Calculated properties

orthorhombic Ag₃PTe₄ (Pmn2₁)
functional: r²SCAN
volume per atom: 30.4 Å3/atom

ZrTaC2 (C2/m), (010) surface, 6.4 Å film
functional: MACE-MPA-0 (machine-learned potential)
specific surface energy: 2.93 J/m2

Cu₄Ni₂Y, (101)-cut slab, ca. 8 Å thick, in the ordered crystal's own setting, outermost Cu sites occupied by Ag
functional: HSE03
work function Φ: 4.41 eV

monoclinic CdCu₂GeSTe₃ (Cm), (010) surface, film thickness 12.7 Å
functional: r²SCAN
electron affinity: 4.48 eV